Calculated properties

[HSE06] AuAlSe2 (No. 13): energy of formation = -0.61 eV per atom